Simulation summary

compound  symmetry  system  functional  remark  result
CaAl₄As₄  P3m1  -  r²SCAN  -  formation energy -0.7 eV/atom
Zr2MoN2  I4/mmm  -  GGA-PBEsol  -  shear modulus 149 GPa; Young's modulus 377 GPa
Sr₆Sn₂NH  Fm3̄m  temperature: 600, bands: hse06, carriers: holes, doping: 19  AMSET without the carriers' screening of phonons (r²SCAN's bands fitted to HSE06's, with spin-orbit coupling)  -  mobility of holes at 600 K by AMSET 72 cm²/(V s); mobility of holes at 600 K by AMSET along the second-best axis 72 cm²/(V s); share of polar phonons in the pure crystal's scattering of holes at 600 K 97 %; rate at which polar phonons scatter holes in the pure crystal at 600 K 92.5 per ps; mobility with 10¹⁹ holes per cm³ at 600 K by AMSET 64 cm²/(V s); conductivity with 10¹⁹ holes per cm³ at 600 K by AMSET 103 S/cm
InGaAs₂  I4̄2d  temperature: 300, bands: hse06, carriers: holes, doping: 19  strained cells' stresses (r²SCAN+rVV10)  -  longitudinal modulus, as AMSET was given it 116 GPa
Ba₂CuTeO₆  Cmc2₁  temperature: 300, mass of: Te, mass: 183.8  Boltzmann equation in the hybrid HSE06, with Te's mass set to 183.8  -  mean width of the phonons, as a share of their frequency, at 300 K by the Boltzmann equation in HSE06, with one element's mass changed 2.93 %; share of the lattice thermal conductivity that is tunnelling between modes at 300 K by the Boltzmann equation in HSE06, with one element's mass changed 15.07 %; share of the heat-carrying phonons' scattering that is by four-phonon collisions at 300 K by the Boltzmann equation in HSE06, with one element's mass changed 9.8 %; free path beyond which half of the heat is carried at 300 K by the Boltzmann equation in HSE06, with one element's mass changed 16.8 nm
Cr₂SnO₆  P4₂/mnm  -  r²SCAN+U  -  volume 10 Å³/atom
OF  C2  (11-1) surface  r²SCAN+rVV10  may be polar  surface energy 0.2 J/m2
HfNb₂S₉  P2₁/m  spin-unpolarized  vdW-DF-cx  -  states at Fermi level 0.217 per eV per atom
Sc₂₀Zr₇N₂₆  R3m  -  r²SCAN  -  net magnetic moment 0.0 μB/atom
CuP₂  P2₁/c  -  HSE  -  calculated least direct gap 1.56 eV
Ba₃CaMg₅Bi₆  P31m  -  r²SCAN  -  formation energy -0.8 eV/atom
Lu₃ZrN₄  P6₃/mmc  -  r²SCAN  the magnetic order is undecided  net magnetic moment 0.0 μB/atom